compound & case & method & remark & initial-state chemical shift of the Ga 1s binding energy from its mean in the defect-free film [eV] & initial-state Ga 1s core-level binding energy shift relative to the same atom in the defect-free structure [eV] \\
\hline
amorphous gallium zinc oxide with an atomic Ga:Zn ratio of 1:1 & Ga atom (with a share of the trapped electrons; neighbours O at 1.94, 1.95, 2.03 and 2.05 Å; nearest metal Ga at 2.47 Å; 2.64 Å from the defect) at interstitial H (charge -1; as a hydroxyl; nearest metals Zn at 2.4 Å, Zn at 2.5 Å, Ga at 2.6 Å, Zn at 2.7 Å and Ga at 2.9 Å) & DFT-r2SCAN & not checked against measurements; a learned potential made the glass; metals trap two of the electrons; without the cell's charged background, about 0.2 eV higher per unit of positive charge; with the core hole its sign may differ & 0.01 & -0.10 \\
amorphous gallium zinc oxide with an atomic Ga:Zn ratio of 5:1 & Ga atom (bonded to 4 O; 2.33 Å from the defect) at interstitial H (charge -1; as H on metal; nearest metals Ga at 1.6 Å, Ga at 2.3 Å, Ga at 2.8 Å, Ga at 2.9 Å and Zn at 3.0 Å) & DFT-r2SCAN & not checked against measurements; a learned potential made the glass; usually not the lowest form at this charge; without the cell's charged background, about 0.2 eV higher per unit of positive charge; with the core hole its sign may differ & -0.03 & -0.10 \\
amorphous indium gallium oxide with an atomic In:Ga ratio of 1:1 & Ga atom (bonded to 5 O; 3.47 Å from the defect) at an O vacancy holding one H (charge -1; as H on metal; the missing O was bonded to 2 In and 2 Ga; nearest metals Ga at 2.3 Å, In at 2.3 Å, Ga at 2.5 Å, In at 2.7 Å and Ga at 2.8 Å) & DFT-r2SCAN & not checked against measurements; a learned potential made the glass; it may ionize in a larger cell; metals trap two of the electrons, and in HSE06 such forms are almost never as stable as charge +1; without the cell's charged background, about 0.2 eV higher per unit of positive charge; with the core hole its sign may differ & 0.34 & 0.09 \\
amorphous gallium zinc oxide with an atomic Ga:Zn ratio of 2:1 & Ga atom (bonded to 4 O; 3.54 Å from the defect) at an O vacancy (charge +2; the missing O was bonded to 3 Ga; nearest metals Ga at 2.5 Å, Ga at 3.3 Å, Zn at 3.3 Å, Zn at 3.4 Å and Ga at 3.5 Å) & DFT-r2SCAN & not checked against measurements; a learned potential made the glass; includes a lasting rearrangement of the glass; without the cell's charged background, about 0.2 eV higher per unit of positive charge; with the core hole its sign may differ & 0.24 & 0.31 \\
amorphous indium gallium oxide with an atomic In:Ga ratio of 1:5 & Ga atom (bonded to 4 O; 2.33 Å from the defect) at interstitial H (charge +1; as a hydroxyl; nearest metals Ga at 2.3 Å, Ga at 2.5 Å, Ga at 2.6 Å, Ga at 3.0 Å and Ga at 3.2 Å) & DFT-r2SCAN & not checked against measurements; a learned potential made the glass; without the cell's charged background, about 0.2 eV higher per unit of positive charge; with the core hole its sign may differ & 0.28 & 0.72 \\
a-InGaZnO (In:Ga:Zn = 1:4:1) & Ga atom (bonded to 4 O; 3.60 Å from the defect) at an O vacancy (charge +2; the missing O was bonded to 3 Ga; nearest metals Ga at 1.7 Å, Ga at 2.3 Å, Ga at 2.3 Å, Ga at 3.4 Å and Ga at 3.6 Å) & DFT-r2SCAN & not checked against measurements; a learned potential made the glass; without the cell's charged background, about 0.2 eV higher per unit of positive charge; with the core hole its sign may differ & 0.33 & 0.26 \\
amorphous indium gallium oxide with an atomic In:Ga ratio of 3:1 & Ga atom (bonded to 4 O; 3.45 Å from the defect) at an O vacancy (charge 0; the missing O was bonded to 3 In and 1 Ga; nearest metals Ga at 1.6 Å, In at 2.0 Å, In at 2.3 Å, In at 2.7 Å and Ga at 3.4 Å) & DFT-r2SCAN & not checked against measurements; a learned potential made the glass; it may ionize in a larger cell; with the core hole its sign may differ & -0.04 & 0.09 \\
am-Ga2O3 & Ga atom (bonded to 4 O; 2.73 Å from the defect) at interstitial H (charge -1; as a hydroxyl; nearest metals Ga at 2.4 Å, Ga at 2.5 Å, Ga at 2.7 Å, Ga at 2.7 Å and Ga at 2.8 Å) & DFT-r2SCAN & not checked against measurements; a learned potential made the glass; metals trap two of the electrons; without the cell's charged background, about 0.2 eV higher per unit of positive charge; with the core hole its sign may differ & 0.16 & 0.27 \\
a-InGaZnO (In:Ga:Zn = 2:3:1) & Ga atom (bonded to 5 O; 3.06 Å from the defect) at an O vacancy holding two H (charge 0; as two H on metals; the missing O was bonded to 1 In and 2 Ga; nearest metals In at 1.9 Å, Ga at 2.0 Å, Ga at 2.5 Å, Ga at 3.2 Å and Ga at 3.6 Å) & DFT-r2SCAN & not checked against measurements; a learned potential made the glass; includes a lasting rearrangement of the glass; with the core hole its sign may differ & 0.32 & -0.01 \\
am-InGaZnO4 & Ga atom (bonded to 5 O; 3.53 Å from the defect) at an O vacancy with one H 4.1 Å away (charge -1; as H on metal; the missing O was bonded to 2 Ga and 1 Zn; the metals nearest to the vacant site are In at 2.0 Å, In at 2.1 Å, In at 2.4 Å, Ga at 2.8 Å and Ga at 3.5 Å) & DFT-r2SCAN & not checked against measurements; a learned potential made the glass; it may ionize in a larger cell; metals trap two of the electrons, and in HSE06 such forms are almost never as stable as charge +1; without the cell's charged background, about 0.2 eV higher per unit of positive charge; with the core hole its sign may differ & 0.28 & 0.08 \\
amorphous indium gallium oxide with an atomic In:Ga ratio of 1:2 & Ga atom (bonded to 5 O; 3.40 Å from the defect) at an O vacancy (charge 0; the missing O was bonded to 2 In and 1 Ga; nearest metals Ga at 1.6 Å, In at 1.7 Å, In at 2.7 Å, In at 2.9 Å and Ga at 3.4 Å) & DFT-r2SCAN & not checked against measurements; a learned potential made the glass; with the core hole its sign may differ & 0.02 & 0.39 \\
a-InGaZnO (In:Ga:Zn = 3:1:2) & Ga atom (bonded to 4 O; 3.72 Å from the defect) at interstitial H (charge -1; as H on metal; nearest metals Zn at 1.6 Å, Zn at 1.8 Å, Zn at 3.0 Å, Zn at 3.6 Å and Ga at 3.7 Å) & DFT-r2SCAN & not checked against measurements; a learned potential made the glass; usually not the lowest form at this charge; includes a lasting rearrangement of the glass; without the cell's charged background, about 0.2 eV higher per unit of positive charge; with the core hole its sign may differ & -0.01 & -0.05 \\
amorphous In-Ga-Zn oxide (In:Ga:Zn = 1:1:2) & Ga atom (bonded to 4 O; 3.38 Å from the defect) at an O vacancy holding one H (charge -1; as H on metal; the missing O was bonded to 2 Ga and 1 Zn; nearest metals Ga at 1.5 Å, Ga at 1.7 Å, Zn at 2.1 Å, Zn at 3.2 Å and Zn at 3.4 Å) & DFT-r2SCAN & not checked against measurements; a learned potential made the glass; metals trap two of the electrons, and in HSE06 such forms are almost never as stable as charge +1; without the cell's charged background, about 0.2 eV higher per unit of positive charge; with the core hole its sign may differ & 0.01 & -0.09 \\
amorphous In-Ga oxide (In:Ga = 2:1) & Ga atom (bonded to 5 O; 3.85 Å from the defect) at an O vacancy holding one H (charge -1; as H on metal; the missing O was bonded to 2 In and 1 Ga; nearest metals Ga at 1.5 Å, In at 2.0 Å, In at 2.6 Å, In at 3.2 Å and Ga at 3.2 Å) & DFT-r2SCAN & not checked against measurements; a learned potential made the glass; it may ionize in a larger cell; metals trap two of the electrons, and in HSE06 such forms are almost never as stable as charge +1; without the cell's charged background, about 0.2 eV higher per unit of positive charge; with the core hole its sign may differ & -0.27 & -0.12 \\
a-InGaZnO (In:Ga:Zn = 1:3:2) & Ga atom (neighbours O at 1.87, 1.91, 1.94 and 1.96 Å; H at 1.82 Å; nearest metal Zn at 3.11 Å; 1.82 Å from the defect) at interstitial H (charge -1; as H on metal; nearest metals Ga at 1.8 Å, In at 2.1 Å, Ga at 2.5 Å, Zn at 2.6 Å and Ga at 2.6 Å) & DFT-r2SCAN & not checked against measurements; a learned potential made the glass; usually not the lowest form at this charge; without the cell's charged background, about 0.2 eV higher per unit of positive charge; with the core hole its sign may differ & -0.46 & -0.38 \\
a-InGaZnO (In:Ga:Zn = 1:2:1) & Ga atom (bonded to 4 O; 2.30 Å from the defect) at interstitial H (charge +1; as a hydroxyl; nearest metals Ga at 2.3 Å, Ga at 2.6 Å, In at 2.7 Å, Ga at 2.8 Å and In at 3.0 Å) & DFT-r2SCAN & not checked against measurements; a learned potential made the glass; without the cell's charged background, about 0.2 eV higher per unit of positive charge; with the core hole its sign may differ & 0.18 & 0.41 \\